DFT results

We ran r²SCAN on near-interface Cu_Ga plus H in an a-SiO$_2$/a-InGaZnO$_4$ stack (2.8 angstroms inside the InGaZnO$_4$ (amorphous) from interface 1) (remark: one site in one model; includes a wider rearrangement of the stack; not checked against measurements) and found that its E$_b$(H) referenced to H interstitial 6.0 Å inside a-InGaZnO$_4$, bound > 0, E$_F$ = midgap of a-InGaZnO$_4$ is 0.30 eV and its E$_b$(H) referenced to H interstitial 6.0 Å inside a-InGaZnO$_4$, bound > 0, E$_F$ = E$_C$ of a-InGaZnO$_4$ is 0.30 eV.